Computed values

A substitutional cadmium impurity at the magnesium site (CdMg) in MgAl₂O₄ (#141) (on 1 of 4 sublattice sites) was studied in rSCAN, where its calculated widest gap near the Fermi level equals 4.929 eV and its calculated gap between filled and empty levels equals 4.929 eV.

A (110) slab of Ca₂MgAu (#123) (10.2 Å thin film) was studied in r2SCAN+SOC (remark: doubtful), where its density of states within about 0.2 eV of the Fermi level equals 0.743 states/eV per atom.

Within r²SCAN, a substitutional cobalt impurity at the rhodium site (CoRh) in Hf₂Ti₃Rh (#166) (on 1 of 4 sublattice sites) is found to have a density of states within about 0.4 eV of the Fermi level of 1.150 states/eV per atom.

A (100) slab of La₂Cu₂O₅ (#55) (5.4 Å thin film) was studied in r2SCAN+SOC, where its density of states within about 0.2 eV of the Fermi level equals 0.481 states/eV per atom.

A (010) slab of Hg₃SSe₂ (#9) (12.8 Å thin film) was studied in LDA (remark: doubtful: it includes the strain energy of another functional's geometry), where its surface energy equals 0.3 J/m².

A (100) slab of Rh₄Ni₅ (#139) (15.5 Å thin film) was studied in HSE06 (remark: doubtful: the cells may be in different spin or electronic states, so their differences needn't come from the stated change), where its density of states within about 0.2 eV of the Fermi level equals 0.320 states/eV per atom and its spin polarisation near the Fermi level equals -29.13 %.

Within LDA, Sb substituting for Ge in Mg2AgGeTe4 (I-42m) (1 in 5) (remark: doubtful: it includes the strain energy of another functional's geometry) is found to have a substitution energy of 0.2 eV.

CuHg2AlSe4 (Pmn21) was studied in r²SCAN, where its calculated band gap equals 0.2 eV.